Computed values

Within scattering in proportion to the density of states in r2SCAN with spin-orbit coupling, TiSe₅ in Cmcm, No. 63 (temperature: 300, doping: 20) is found to have a Seebeck coefficient at room temperature and an electron concentration of 10²⁰ cm⁻³ with a scattering rate proportional to the density of states of -22 μV K⁻¹ and a S (p = 10²⁰ cm⁻³, T = 300 K, τ⁻¹ ∝ DOS) of 31 μV K⁻¹.